[DD-r²SCAN] alpha-aluminum oxide, interstitial Fe, in its lowest form at each charge (remark: the supercell may bias an open shell's anisotropy; not checked against measurements): P_min (q = +3, EF at VBM), lowest principal value of the elastic dipole tensor Pij (P > 0 for expansion) = 7.4 eV, P2 (principal elastic dipole components ordered P1 ≤ P2 ≤ P3, positive = expansive), q = +3, EF = E_VBM = 7.4 eV, highest principal component of the elastic dipole tensor, P_max (charge state +3, Fermi level at the valence band maximum, positive for expansion of the host) = 49.2 eV